{"compound": "AgMgSrSi₂", "space_group": "I-4m2, No. 119", "method": "SG4", "formation energy [eV per atom]": -0.4}